Q: What does HSE give for a gallium dopant on an indium site in Hf10In3Sb3 (P-62m, #189) (1/6 substitution)?
A: The density of states N(E) averaged over approximately EF ± 0.4 eV is 0.450 states/eV per atom.

Q: What does GGA-PBEsol give for neutral antisite niobium on the tungsten sublattice (next to 2 Nb, 2 Ta and 4 W) in Ta3Nb2W5 (P2/m, #10) (supercell of 40 atoms)?
A: The density of states N(E) averaged over approximately EF ± 0.4 eV is 0.774 states/eV per atom.

Task: estimate the r²SCAN result for Sr2Ir4AlGe3 (P-4m2).
Answer: density of states N(E) averaged over approximately EF ± 0.4 eV 0.406 states/eV per atom

Task: estimate the HSE result for a zirconium dopant on a titanium site (next to 8 Al, 1 Ta and 3 Ti) in Ti5TaAl6 (Cmmm, #65) (1/15 substitution).
Answer: density of states N(E) averaged over approximately EF ± 0.4 eV 0.506 states/eV per atom

Q: What does r²SCAN+SOC give for K2ZrTaO6 (Fm-3m)?
A: The density of states N(E) averaged over approximately EF ± 0.4 eV is 0.478 states/eV per atom.

Q: What does optB88-vdW give for La3IrNi2Sn3 (P31m, #157)?
A: The density of states N(E) averaged over approximately EF ± 0.4 eV is 0.529 states/eV per atom.

Task: estimate the rVV10 result for a cadmium dopant on a selenium site (site 2 of 3) in hafnium triselenide (P21/m, #11) (1/24 substitution).
Answer: density of states N(E) averaged over approximately EF ± 0.4 eV 0.167 states/eV per atom

Q: What does r²SCAN give for Fe substituting for Co (site 1 of 5) in RhCo4 (P-6m2) (4.17% Fe)?
A: The density of states N(E) averaged over approximately EF ± 0.4 eV is 0.861 states/eV per atom, the DOS spin polarization near EF is -58.31 %, the net μ_spin per cell is 47.55 μ_B and the largest on-site spin moment is 2.842 μ_B.

Task: estimate the r²SCAN result for SrCu3O4 (Pm-3n).
Answer: density of states N(E) averaged over approximately EF ± 0.4 eV 0.410 states/eV per atom

Q: What does GGA-PBEsol give for a neutral hydrogen interstitial defect in WRuNi2 (P4/mmm, #123) (supercell of 32 atoms)?
A: The density of states N(E) averaged over approximately EF ± 0.4 eV is 0.734 states/eV per atom.

Q: What does optPBE-vdW give for a neutral calcium-site vacancy in BaCaCu2Si2 (P-3m1, #164) (supercell of 24 atoms) (remark: doubtful: the average over energy may be far from the value at the Fermi level itself, and can even change the other way)?
A: The density of states N(E) averaged over approximately EF ± 0.4 eV is 0.660 states/eV per atom.

Q: What does GGA-PBEsol give for Hf4NbMoC2N4 (P1, #1)?
A: The density of states N(E) averaged over approximately EF ± 0.4 eV is 0.361 states/eV per atom and the mixing energy relative to Hf4NbMoN6 and Hf4NbMoC6 in the Amm2 structure is -9.867 meV per atom.

Q: What does vdW-DF3-opt1 give for a cadmium dopant on a vanadium site in A15 V3Au (1/24 substitution)?
A: The density of states N(E) averaged over approximately EF ± 0.4 eV is 1.309 states/eV per atom.

Task: estimate the GGA-PBEsol result for Hf4O (Pm-3m, #221).
Answer: density of states N(E) averaged over approximately EF ± 0.4 eV 0.736 states/eV per atom

Q: What does r²SCAN+rVV10 give for Ni4CuAl3 (P4/mmm, #123)?
A: The density of states N(E) averaged over approximately EF ± 0.4 eV is 0.462 states/eV per atom.

Q: What does OFR2 give for neutral interstitial boron in ScNbB3 (Cmcm, #63) (supercell of 50 atoms)?
A: The density of states N(E) averaged over approximately EF ± 0.4 eV is 0.280 states/eV per atom.

Q: What does DFT-LDA give for a neutral selenium-site vacancy (site 4 of 5) in Ti2Sn2SSe7 (P1, #1) (supercell of 36 atoms)?
A: The density of states N(E) averaged over approximately EF ± 0.4 eV is 0.356 states/eV per atom.

Task: estimate the DFT-LDA result for Ca2RhF8 (C2/m, #12).
Answer: density of states N(E) averaged over approximately EF ± 0.4 eV 0.413 states/eV per atom and DOS spin polarization near EF -53.33 %

Q: What does GGA-PBEsol give for a neutral zinc-site vacancy in SrCa2Zn2Si2 (R-3m, #166) (supercell of 28 atoms)?
A: The density of states N(E) averaged over approximately EF ± 0.4 eV is 0.530 states/eV per atom.

Task: estimate the r²SCAN result for HfTa3C2 (P-3m1, #164).
Answer: density of states N(E) averaged over approximately EF ± 0.4 eV 0.478 states/eV per atom

Task: estimate the r²SCAN result for a gallium dopant on a zinc site (next to 2 Cu and 10 Zn) in CuZn8 (I4/mmm, #139) (1/24 substitution).
Answer: density of states N(E) averaged over approximately EF ± 0.4 eV 0.301 states/eV per atom

Q: What does r²SCAN give for Mn2CoPtNi8 (P2/m, #10)?
A: The density of states N(E) averaged over approximately EF ± 0.4 eV is 0.811 states/eV per atom, the DOS spin polarization near EF is -53.13 % and the largest on-site spin moment is 3.647 μ_B.

Q: What does r²SCAN give for a neutral platinum-site vacancy (site 2 of 3) in Pt5Cu7 (C2/m, #12) (supercell of 36 atoms)?
A: The density of states N(E) averaged over approximately EF ± 0.4 eV is 0.606 states/eV per atom.

Q: What does optPBE-vdW give for neutral interstitial yttrium in Y5Ni2As (Fmmm, #69) (supercell of 32 atoms)?
A: The density of states N(E) averaged over approximately EF ± 0.4 eV is 0.894 states/eV per atom.

Task: estimate the MS1 result for a germanium dopant on a silicon site (next to 3 Co, 4 Hf, 1 Nb and 1 Si) in HfNbCoSi2 (C2/m, #12) (1/12 substitution).
Answer: density of states N(E) averaged over approximately EF ± 0.4 eV 0.545 states/eV per atom

Q: What does MS-PBEl give for Ca3NiCu (P21/m, #11)?
A: The density of states N(E) averaged over approximately EF ± 0.4 eV is 0.538 states/eV per atom.

Task: estimate the GGA-PBEsol result for Ru2NiAgAl6 (Amm2, #38).
Answer: density of states N(E) averaged over approximately EF ± 0.4 eV 0.215 states/eV per atom

Task: estimate the SG4 result for Nb8Co12GaSiGe2 (P3m1, #156).
Answer: density of states N(E) averaged over approximately EF ± 0.4 eV 1.199 states/eV per atom

Q: What does r²SCAN give for CaMgPd2Ga2 (P-3m1, #164) (remark: doubtful)?
A: The density of states N(E) averaged over approximately EF ± 0.4 eV is 0.416 states/eV per atom.

Task: estimate the r²SCAN result for a neutral C vacancy (site 1 of 5) in ZrTi3CrC5 (R3m) (40-atom cell) (remark: doubtful: the cells may differ in a second way, such as a distortion that only some of them made, so their differences needn't come from the stated change).
Answer: density of states N(E) averaged over approximately EF ± 0.4 eV 0.323 states/eV per atom

Task: estimate the SOGGA result for Ir6Cu6Al11Ga (P1, #1) (two dopants in close proximity).
Answer: density of states N(E) averaged over approximately EF ± 0.4 eV 0.096 states/eV per atom

Task: estimate the DFT-LDA result for a neutral nitrogen interstitial defect in vanadium aluminium carbide MAX phase (supercell of 32 atoms).
Answer: density of states N(E) averaged over approximately EF ± 0.4 eV 0.550 states/eV per atom